formula & space group & functional & computed VBM–CBM gap [eV] & measured \\
\hline
Be1 Li1 N1 & P2₁/c & DD-r²SCANH & 4.9 & - \\
Cd1 Pb3 Se4 & R3̄m & hybrid DFT (HSE06) & 0.9 & - \\
Ta2SnC & P63/mmc & DFT (r2SCAN) & 0.0 & - \\
ZnBeTe2 & P-4m2 & r²SCANh & 2.6 & - \\
spinel tin nitride & - & hybrid DFT (HSE06) & 1.7 & band gap = 1.55 eV (γ, spinel) \\
CdZnTe2 & R3m & hybrid DFT (HSE06) & 1.7 & - \\
cadmium dolomite (MgCd(CO₃)₂) & - & hybrid DFT (HSE06) & 5.8 & - \\
Bi1 C1 Hf3 & Cmcm & r²SCAN+rVV10 & 0.0 & - \\
Ga2 O4 Sn1 & Ama2 & hybrid DFT (HSE06) & 4.2 & - \\
Li1 Lu1 Te2 & P3m1 & hybrid DFT (HSE06) & 2.1 & - \\
Cu2 Mg1 S2 Se2 Si1 & C2 & r²SCANh & 2.5 & - \\
O6 Sn1 Ti2 & P4₂/mnm & hybrid DFT (HSE06) & 3.3 & - \\